formula  symmetry  theory  mean electron effective mass [electron masses]
KMg4Bi3  P4/mmm  r2SCAN+D3(BJ)  0.39